Compound  Space group  System  measured  Theory  Remark  Result
rutile TiO2  P42/mnm  -1.5% biaxial strain in the (001) plane  unstrained TiO2 (anatase, I41/amd): hole mass = 0.8 m_e  PBEsol  -  hole mass (harmonic mean over directions) 2.112 m_e; energy relative to the unstrained cell 5.516 meV/atom; mean in-plane stress, positive in tension -5.814 GPa
Ta2Ti3  P3m1  -  -  PET-OMAD-S (machine-learned potential)  -  formation energy 0.10 eV/atom
ilmenite-type zinc metasilicate  -  -  -  PBEsol  -  energy relative to the Ibam structure 27.91 meV/atom
lithium bismuthate  R-3c  -  LiBiO3 (Pccn): optical gap = 1.7 eV (diffuse reflectance)  PBEsol  -  computed smallest direct gap 0.824 eV
rock-salt silver(I) chloride  -  -  -  PBEsol  -  hole mass (harmonic mean over directions) 0.632 m_e
YOH  Fddd  -  -  PBE  -  bulk modulus 102 GPa
InS3Zr2  P-3m1  0.5 GPa  -  PBE+SOC  -  density of states within about 0.2 eV of the Fermi level 0.475 states/eV per atom
NiAs-type chromium antimonide  -  2.5 GPa  -  LDA  doubtful  mean Fermi velocity 3.373 10⁵ m/s
CoFe2Ni4Pd  Pmmm  uniaxially strained by -1.5% along [010]  -  PBEsol  -  density of states within about 0.2 eV of the Fermi level 0.698 states/eV per atom; spin polarisation near the Fermi level -58.09 %; largest spin moment on one atom 2.837 μB; energy relative to the unstrained cell 1.639 meV/atom; uniaxial stress, positive in tension -3.084 GPa
Al4GaInN6  P3m1  +1% (10-10) biaxial strain  -  LDA  -  hole mass (harmonic mean over directions) 0.754 m_e; energy relative to the unstrained cell 2.553 meV/atom; mean in-plane stress, positive in tension 3.786 GPa
Mg2O3Zn  P-3m1  uniaxially strained by +1% along [0001]  -  PBE  -  static dielectric constant 16.0
Al2InO6Sc  P-3m1  -  -  HSE06  -  computed smallest direct gap 4.801 eV
ordered LiTa0.5Nb0.5O3  R-3  uniaxially strained by +4.5% along [0001]  -  PBE  -  lattice constant a 5.141 Å; lattice constant c 14.48 Å; density 5.769 g/cm³; mean distance to the nearest neighbour 2.006 Å; shortest distance from Ta to its first shell of neighbours 2.014 Å; longest distance from Ta to its first shell of neighbours 2.014 Å
rubidium hexachlorostannate  Fm-3m  1 GPa  -  RPBE  -  mean electron effective mass 0.47 m_e
Al4TeSeS2  R3m  -  -  PBE+D4  -  volume 24.0 Å³/atom
ordered Ni2Ge0.5Si0.5  P-6m2  -  -  r2SCAN+rVV10  -  volume 11.0 Å³/atom